DFT results

Task: estimate the SevenNet-0 (machine-learned potential) result for ZnCu6 (R-3).
Answer: stiffness matrix element C44 28.74 GPa, Hill-averaged Poisson ratio 0.389, isotropic aggregate VP 4.489 km/s, aggregate shear-wave velocity VS 1.916 km/s and Debye temperature from elastic wave velocities 280.9 K

Task: estimate the r2SCAN result for a freestanding sheet of ZnSn3O4 (Amm2) (3-layer stack).
Answer: directional harmonic mean hole mass ⟨1/mh*⟩⁻¹ 1.835 m_e

Q: What does r²SCAN+D3(BJ) give for a Te-for-Se substitution (TeSe) (site 1 of 3) in monoclinic As2Se3 (1 out of 24)?
A: The lattice parameter a is 4.356 Å, the cell length b is 10.05 Å, the c lattice constant is 12.81 Å, the mean distance between the dopant and its 2 nearest neighbours is 2.606 Å and the change in average atomic volume is 1.146 %.

Task: estimate the LDA+U result for the NiMnF6 (11-20) surface (R-3) (12.4 Å thick layer) (remark: doubtful: it includes the strain energy of another functional's geometry).
Answer: surface energy γ 1.32 J/m2

Q: What does r²SCAN+D4 give for the ZnSrO2 (010) surface (Pnma) (5.0 Å thick layer)?
A: The E_vac − E_VBM is 4.09 eV.

Task: estimate the HSE06 result for a (101) thin film of BiLu2O2 (roughly 7 angstroms thick, using the ordered phase's crystallographic axes, outermost lutetium atoms replaced by lanthanum).
Answer: density of states N(E) averaged over approximately EF ± 0.2 eV 0.202 states/eV per atom

Q: What does HSE06 give for CdZnGe2As4 (I-4)?
A: The computed bandgap is 0.71 eV.

Q: What does LDA give for Br substituting for Se in Sc5PSe4 (I4/m) (1 in 12)?
A: The density of states N(E) averaged over approximately EF ± 0.4 eV is 0.528 states/eV per atom.

Task: estimate the PBEsol result for V3ScLuO8 (Cm).
Answer: ΔHf -2.89 eV per atom

Task: estimate the rVV10 result for a Mo-for-Nb substitution (MoNb) in Nb2PtTe6 (C2/m) (1 out of 10).
Answer: density of states N(E) averaged over approximately EF ± 0.4 eV 0.321 states/eV per atom

Q: What does HSE06 give for ZnCaBa (C2/m) (remark: doubtful: it includes the strain energy of another functional's geometry)?
A: The ΔHf is -0.09 eV per atom.

Q: What does r2SCAN give for SnAlMn4C2 (P-6m2) (remark: not the ground state; doubtful; without LO-TO splitting)?
A: The highest phonon wavenumber at q = 0 (without LO–TO splitting) is 577 cm⁻¹.

Task: estimate the PET-OMat-S (machine-learned potential) result for a neutral Se vacancy (VSe) (site 7 of 7) in W2Ta2SSe7 (Pm) (24-atom supercell, elemental reference states) (remark: doubtful: it includes the strain energy of another functional's geometry).
Answer: ΔEf 3.31 eV

Q: What does PET-MAD-S 1.6 (machine-learned potential) give for a Cd-for-In substitution (CdIn) in InZnCa (Pnma) (1 out of 8)?
A: The ΔE_sub is 0.43 eV.

Task: estimate the HSE06 result for the MoTa6 (001) surface (I4/mmm) (11.5 Å thick layer).
Answer: density of states N(E) averaged over approximately EF ± 0.2 eV 0.715 states/eV per atom

Task: estimate the HSE06 result for Pb3Mg2Se3Te2 (Imm2).
Answer: median energy of optical transitions 3.219 eV